compound	system	functional	remark	log10(rate on TiN(100) / rate on SiO2) at 250 °C
clean TiN(100) versus amorphous SiO2 with a surface OH density of 4.1 per nm²	initial uptake of WF6 after the inhibitor bis(dimethylamino)dimethylsilane (100 Pa; a full layer wherever it stays), precursor partial pressure 10 Pa	transition-state theory on r2SCAN+rVV10 (no better than guessing on published processes)	this method missed its lab check on sticking probabilities; first steps on ideal surfaces, not a film's selectivity; one patch of a glass that a learned potential made; the slab has a lower form; this approach missed its lab check on selectivity	11.4